Q: What does DFT (r2SCAN) give for hexagonal Lu3Sc5Se [P-62m] (lattice parameters set to Lu3Sc5Te values)?
A: The average nearest-neighbor distance is 3.061 Å and the avg. NN distance at the Se site (11 neighbors) is 3.162 Å.

Task: estimate the DFT (PBE) result for monoclinic PbSnF4 [P21] (remark: doubtful).
Answer: average nearest-neighbor distance 2.199 Å

Q: What does DFT (PBEsol) give for trigonal MnFeNi [P3m1] (uniaxially strained by -2.25% along [0001], zero transverse strain)?
A: The average nearest-neighbor distance is 2.352 Å, the shortest Ni–X distance (X in the first shell) is 2.427 Å and the longest Ni bond length in the first coordination shell is 2.444 Å.

Q: What does DFT (PBEsol) give for cubic LiAgSe [F-43m] (lattice parameters set to LiAgS values)?
A: The average nearest-neighbor distance is 2.554 Å and the avg. NN distance at the Se site (8 neighbors) is 2.554 Å.

Q: What does DFT (PBE) give for cubic RbNiF3 (lattice parameters set to KNiF3 values)?
A: The average nearest-neighbor distance is 2.197 Å and the avg. NN distance at the Rb site (12 neighbors) is 2.870 Å.

Q: What does DFT (PBEsol) give for trigonal ordered AlP0.5Sb0.5 [P3m1] (uniaxially strained by -3% along [11-20], zero transverse strain)?
A: The average nearest-neighbor distance is 2.429 Å, the shortest Sb–X distance (X in the first shell) is 2.568 Å and the longest Sb bond length in the first coordination shell is 2.645 Å.

Task: estimate the DFT (PBE) result for trigonal Al2InN3 [P-3m1] (under biaxial strain of +2% in the (0001) plane, other dimensions fixed).
Answer: average nearest-neighbor distance 2.142 Å, shortest Al–X distance (X in the first shell) 2.100 Å and longest Al bond length in the first coordination shell 2.133 Å

Task: estimate the DFT (PBEsol) result for KLaCrO3 [C2] (+2.4% biaxial strain in the (001) plane, other dimensions held).
Answer: average nearest-neighbor distance 2.122 Å, shortest Cr–X distance (X in the first shell) 1.946 Å and longest Cr bond length in the first coordination shell 2.014 Å

Q: What does DFT (PBE) give for HgZnSiS4 [I-4] (on the lattice of HgZnSiSe4)?
A: The average nearest-neighbor distance is 2.292 Å and the avg. NN distance at the S site (3 neighbors) is 2.441 Å.

Task: estimate the PBE+D3(BJ) result for Ga4Se3Te3 [P2/m] (on the lattice of Al4Se3Te3).
Answer: average nearest-neighbor distance 2.594 Å and avg. NN distance at the Ga site (6 neighbors) 2.729 Å

Task: estimate the rVV10 result for Ge2SbScTe5 [P3m1] (on the lattice of Ge2SbAlTe5).
Answer: average nearest-neighbor distance 2.947 Å and avg. NN distance at the Sc site (6 neighbors) 2.965 Å

Task: estimate the DFT (r2SCAN) result for tetragonal BaSrTi2O6 [P4/mmm] (uniaxially strained by +2.4% along [100], zero transverse strain).
Answer: average nearest-neighbor distance 2.148 Å, shortest Ba–X distance (X in the first shell) 2.795 Å and longest Ba bond length in the first coordination shell 2.862 Å

Task: estimate the rev-vdW-DF2 result for monoclinic MnPS3 [C2/m] (under biaxial strain of +1.6% in the (001) plane, other dimensions fixed).
Answer: average nearest-neighbor distance 2.160 Å, shortest P–X distance (X in the first shell) 2.052 Å and longest P bond length in the first coordination shell 2.205 Å

Task: estimate the DFT (PBEsol) result for a sheet of SnO2.
Answer: average nearest-neighbor distance 2.103 Å, geometric thickness (center to center of the outermost atoms) 2.015 Å, a 3.197 Å and avg. NN distance at the O site (3 neighbors) 2.103 Å

Q: What does DFT (PBE) give for tetragonal HfPbO4 [P-4m2] (lattice parameters set to HfZrO4 values)?
A: The average nearest-neighbor distance is 2.084 Å and the avg. NN distance at the Pb site (4 neighbors) is 2.118 Å.

Task: estimate the PBE+D3(BJ) result for trigonal InGa3TeSe3 [P3m1] (under biaxial strain of +3% in the (0001) plane, other dimensions fixed).
Answer: average nearest-neighbor distance 2.575 Å, shortest Se–X distance (X in the first shell) 2.556 Å and longest Se bond length in the first coordination shell 2.563 Å

Task: estimate the DFT (PBE) result for trigonal AuNiBi2 [P-3m1] (lattice parameters set to PdNiBi2 values).
Answer: average nearest-neighbor distance 2.731 Å and avg. NN distance at the Au site (8 neighbors) 2.881 Å

Task: estimate the DFT (PBEsol) result for a sheet of SbOBr (lattice parameters set to VOBr values).
Answer: average nearest-neighbor distance 2.399 Å, geometric thickness (center to center of the outermost atoms) 7.174 Å and avg. NN distance at the Sb site (4 neighbors) 2.238 Å

Q: What does DFT (PBEsol) give for rhombohedral In7P6As [R3m] (under biaxial strain of +1.6% in the (0001) plane, other dimensions fixed)?
A: The average nearest-neighbor distance is 2.569 Å, the shortest P–X distance (X in the first shell) is 2.560 Å and the longest P bond length in the first coordination shell is 2.585 Å.

Q: What does DFT (PBE) give for monoclinic ordered Ge0.2Si0.8 [Cm] (under biaxial strain of +1% in the (100) plane, other dimensions fixed)?
A: The average nearest-neighbor distance is 2.392 Å, the shortest Ge–X distance (X in the first shell) is 2.432 Å and the longest Ge bond length in the first coordination shell is 2.451 Å.

Q: What does DFT (PBEsol) give for tetragonal Rh3Ag3Sb2 [P4mm] (lattice parameters set to Co3Ag3Sb2 values)?
A: The average nearest-neighbor distance is 2.721 Å and the mean radius of the first coordination shell around the rhodium site is 2.752 Å.

Q: What does DFT (PBEsol) give for tetragonal ordered InP0.25Sb0.75 [P-4m2] (lattice parameters set to In4AsSb3 values)?
A: The average nearest-neighbor distance is 2.757 Å and the avg. NN distance at the P site (4 neighbors) is 2.649 Å.

Q: What does DFT (PBEsol) give for monoclinic CoPdNi2Si2Ge2 [Pm] (lattice parameters set to PtPdNi2Si2Ge2 values)?
A: The average nearest-neighbor distance is 2.349 Å and the avg. NN distance at the Co site (10 neighbors) is 2.564 Å.

Task: estimate the DFT (PBEsol) result for a sheet of ordered Hf0.5Zr0.5Se2 (uniaxially strained in-plane by +2.4%, normal to a shortest lattice vector, remaining dimensions unchanged).
Answer: average nearest-neighbor distance 2.669 Å, geometric thickness (center to center of the outermost atoms) 3.114 Å, shortest Hf–X distance (X in the first shell) 2.664 Å and longest Hf bond length in the first coordination shell 2.674 Å

Task: estimate the DFT (PBEsol) result for TiWO5 [Pmn21] (+1% biaxial strain in the (001) plane, other dimensions held).
Answer: average nearest-neighbor distance 1.814 Å, shortest O–X distance (X in the first shell) 1.698 Å and longest O bond length in the first coordination shell 2.010 Å

Task: estimate the rev-vdW-DF2 result for trigonal GeBi4Te7 [P-3m1] (shear strain of +6.75% between the [11-20] and [1-100] directions).
Answer: average nearest-neighbor distance 3.045 Å, shortest Ge–X distance (X in the first shell) 2.974 Å and longest Ge bond length in the first coordination shell 3.075 Å

Q: What does DFT (PBEsol) give for monoclinic PdCrO2 [C2/m] (under biaxial strain of +2% in the (001) plane, other dimensions fixed)?
A: The average nearest-neighbor distance is 1.981 Å, the shortest O–X distance (X in the first shell) is 1.970 Å and the longest O bond length in the first coordination shell is 2.015 Å.

Task: estimate the DFT (PBE) result for rhombohedral ordered Sc0.6Al0.4N [R-3m] (under biaxial strain of -4.5% in the (0001) plane, other dimensions fixed).
Answer: average nearest-neighbor distance 2.098 Å, shortest Al–X distance (X in the first shell) 2.033 Å and longest Al bond length in the first coordination shell 2.055 Å

Task: estimate the DFT (r2SCAN) result for monoclinic ordered Mg0.4Zn0.6O [Cm] (under biaxial strain of +2.4% in the (001) plane, other dimensions fixed).
Answer: average nearest-neighbor distance 1.997 Å, shortest O–X distance (X in the first shell) 1.988 Å and longest O bond length in the first coordination shell 2.018 Å

Task: estimate the DFT (PBEsol) result for hetaerolite (ZnMn2O4) (uniaxially strained by +2.4% along [001], zero transverse strain) (remark: not the ground state).
Answer: average nearest-neighbor distance 1.929 Å, shortest O–X distance (X in the first shell) 1.920 Å and longest O bond length in the first coordination shell 1.987 Å

Q: What does DFT (PBEsol) give for tetragonal AuAgSb [P4/nmm] (lattice parameters set to AuCuSb values)?
A: The average nearest-neighbor distance is 2.647 Å and the avg. NN distance at the Ag site (9 neighbors) is 2.841 Å.

Task: estimate the rVV10 result for hexagonal WS2 [P63/mmc] (lattice parameters set to WSe2 values).
Answer: average nearest-neighbor distance 2.475 Å and avg. NN distance at the S site (3 neighbors) 2.475 Å